First-principles data

optB88-vdW//r2SCAN+rVV10 predicts that the reaction [C6H6N]* + GaCl3 → Cl* + [C6H6N]GaCl2 at a full inhibitor layer of aniline (bound by aniline + OH* → C6H6N* + H2O; 4.2 per nm²) on amorphous HfO2 with 6.7 OH per nm² (1.19 nm² cell) (remark: not checked against measurements; one patch of a glass that a learned potential made) has an energy of the separated products relative to the separated reactants of -0.03 eV. transition-state theory on HSE06-D3(BJ)//r2SCAN+rVV10 predicts that bis(1-dimethylamino-2-propoxo)nickel adsorbed on SiOCH, modeled as methylated amorphous SiO₂ with 2.8 Si-CH₃ and 1.4 OH per nm² (1.45 nm² periodic slab, gas held at 10 Pa) (remark: not checked against measurements; one patch of a glass that a learned potential made; the slab may have a lower form) has a lg θeq for molecular adsorption at 250 °C, with no reactions considered of -1.5. rev-vdW-DF2//r2SCAN+rVV10 predicts that tetrakis(dimethylamido)hafnium adsorbed on a full inhibitor layer of butyltrihydroxysilane (bound by Si(nBu)(OH)3 → SiC4H11O3* + ½ H2; 5.4 per nm²), less one molecule per cell, on W(110) (clean surface) (supercell area of 1.48 nm²) (remark: not checked against measurements; the reference layer relaxed to a lower form) has a molecular adsorption energy, E(surface + molecule) − E(surface) − E(molecule) of -0.54 eV. optB88-vdW//r2SCAN+rVV10 gives the reaction Co(iPr-amd)2 → C16H33CoN4* + H* (by C-H scission; Co(iPr-amd)2 = bis(N,N'-diisopropylacetamidinato)cobalt) on Ru(0001) (clean surface) (supercell area of 1.57 nm²) (remark: r2SCAN+rVV10 missed its lab check on barriers) an ETS relative to the separated reactants of -3.25 eV.